Simulation summary

- clean W(110) surface, reaction [C2H6N]* + HfCpCl3 → Cl* + [C2H6N]Hf(C5H5)Cl2 (HfCpCl3 = trichloro(cyclopentadienyl)hafnium) at a full inhibitor layer of bis(dimethylamino)dimethylsilane (bound by SiMe2(NMe2)2 → SiC4H12N* + C2H6N*; 1.3 per nm²), supercell area of 1.48 nm²: r2SCAN+rVV10 (remark: not checked against measurements; the separated products may be too high) net reaction energy with reactants and products at infinite separation -0.12 eV
- anatase TiO₂ supercell of 8 formula units with 1 La and 1 V substituting for Ti, lowest-energy configuration found, zero stress, space group Cm, ideal anatase axes with a ≤ b: r2SCAN+rVV10 (remark: not checked against measurements; functionals give different space groups) unit cell parameter a 3.724 Å, lattice parameter b 3.815 Å, unit-cell dimension c 10.556 Å, cell volume divided by the number of formula units 37.47 Å³, maximum absolute deviation of the lattice angles α, β, γ from 90° 1.8 °
- clean (110)-oriented NiAl surface, surface Ni atom (bonded to 6 Al and 3 Ni, and to S of the adsorbate; 0.1 Å above the adsorbate-free surface's top heavy atom) beside reacted SF6 (split into F3S (on Ni) and 3 × F (on Al)), surface concentration Γ = 1.08 nm⁻²: r2SCAN ΔSCF on r2SCAN+rVV10 geometries (remark: its lab check passed, but had no case like this; other products may be lower) Ni 2p3/2 BE (vs. E_F, one-point calibration to experiment) 853.82 eV, ΔBE(Ni 2p3/2) vs. the substrate peak 0.94 eV, ΔBE_initial(Ni 2p3/2) vs. substrate peak 0.99 eV, ΔBE_final(Ni 2p3/2) vs. substrate peak -0.05 eV
- (Be, Ti)-codoped w-AlN with Be on 12.5% and Ti on 12.5% of cation sites, 0 GPa, Al₃₆Be₆Ti₆N₄₈ quasirandom supercell, single configuration: LDA (remark: the same calculation in r2SCAN+rVV10 missed its lab check) in-plane optical dielectric constant (perpendicular to c) 5.22, ε∞ (E ∥ c) 5.65
- bilayer of WSSe (S-W-Se from the bottom) on MoSSe (Se-Mo-S from the bottom) midway between AbA BaB and AbA CbC stacking, stacking order: bottom → top, anions: uppercase, in-plane lattices: strained to match: optB86b-vdW (remark: not checked against measurements) change in electrostatic potential from the bottom vacuum to the top vacuum 12.3 mV
- LiTaO3 in R3c, LiNbO3-type structure, in uniaxial strain normal to (10-10), lateral lattice held: RPBE tensile stress (true) at 1.2% extension 2.23 GPa, tensile stress (true) at 3% extension 4.95 GPa, tensile stress (true) at 4.5% extension 6.43 GPa, tensile stress (true) at 5.2% extension 6.68 GPa, tensile stress (true) at 5.6% extension 6.78 GPa, tensile stress (true) at 6% extension 6.82 GPa
- wz-GaN with a cation-site Sc concentration of 8.33%, 0 GPa, Ga₄₄Sc₄N₄₈ quasirandom supercell, single configuration: LDA a lattice parameter 3.180 Å, cell length c 5.151 Å
- gas-phase electron-impact dissociative ionization e + TaCl₅ → TaCl₄⁺ + Cl + 2e: r2SCAN-D4//ωB97X-D3(BJ) (remark: not checked against measurements) thermochemical onset at 0 K 10.79 eV
- amorphous In-Ga-Zn oxide (In:Ga:Zn = 4:2:3), Ga atom (with a share of the trapped electrons; neighbours O at 1.85, 1.85 and 1.87 Å; nearest metal In at 2.57 Å; 2.69 Å from the defect) at interstitial H (charge -1; as a hydroxyl; nearest metals Zn at 2.4 Å, Zn at 2.6 Å, Ga at 2.7 Å, In at 2.8 Å and In at 2.8 Å): HSE06 ΔSCF on r2SCAN geometries (remark: not checked against measurements; a learned potential made the glass; metals trap two of the electrons, and in HSE06 such forms are almost never as stable as charge +1; without the cell's charged background, about 0.2 eV higher per unit of positive charge) ΔE_B(Ga 2p) with respect to the pristine-film Ga average -0.58 eV
- tantalum metal in Im-3m, cubic, iron at a substitutional site: PBEsol + defect scattering theory (remark: it's magnetic in only some functionals) dρ_0/dc (c → 0) 2.17 μΩ cm per at.%
- a-InGaZnO (In:Ga:Zn = 4:1:1), In atom (neighbours O at 2.15, 2.16, 2.18, 2.26, 2.28 and 2.31 Å; nearest metal In at 3.14 Å; 2.4 Å from the defect) at an O vacancy holding one H (charge 0; as H on metal; the missing O was bonded to 1 In and 2 Ga; nearest metals In at 1.9 Å, Zn at 2.0 Å, In at 2.4 Å, In at 2.5 Å and Ga at 3.4 Å): r2SCAN (remark: not checked against measurements; a learned potential made the glass; the structure isn't a minimum in HSE06; this method's Ga and In couplings were 30 to 70% too small in two measured radicals; the isotropic part lacks core polarization; this form is never the stable one in HSE06) isotropic hyperfine constant A_iso of ¹¹⁵In -33.3 MHz, smallest-magnitude principal value of the ¹¹⁵In hyperfine tensor -32.0 MHz, principal value of A(¹¹⁵In) with the second-largest magnitude -33.4 MHz, largest-magnitude eigenvalue of the In-115 hyperfine matrix -34.4 MHz
- electron-induced heterolysis YCl₂(SH) → YCl₂⁺ + SH⁻ in the gas phase: PBE0-D3(BJ)//ωB97X-D3(BJ) (remark: not checked against measurements) thermochemical onset at 0 K 8.36 eV